DFT results

crystal	space group	theory	compression modulus [GPa]
PaSc3Ru3	R3m	r²SCAN	128